cesium hexabromoselenate(IV) (space group Fm-3m), biaxially strained by +0.5% in the (001) plane by HSE06@PBE => calculated band gap E_g 2.58 eV
ScB7N8 (space group P-6m2) by vdW-DF2 => calculated band gap E_g 0.00 eV
SnSi3Ge4 (space group P-4m2), -1.6% uniaxial strain along [001] by GGA-PBE => calculated band gap E_g 0.21 eV
SnGe3Se2S2 (space group Pm), (001) plane strained biaxially by +3%, remaining dimensions unchanged by HSE06@PBE => calculated band gap E_g 1.60 eV
cubic perovskite lanthanum aluminum oxide, +3% strain along the [110] axis, no transverse cell relaxation by PBE0@PBE => calculated band gap E_g 5.60 eV; vs measured: unstrained LaAlO3 (amorphous): band gap = 5.6 eV
KNaI2 (space group R-3m), +3% biaxial strain in the (0001) plane, other dimensions held by r2SCAN0 => calculated band gap E_g 5.70 eV
KLaSi4 (space group Pmmm), (100) plane strained biaxially by +3%, remaining dimensions unchanged by GGA-PBE => calculated band gap E_g 0.00 eV
ScAlN2 (space group P-3m1), +1.5% biaxial strain in the (0001) plane by GGA-PBE => calculated band gap E_g 0.32 eV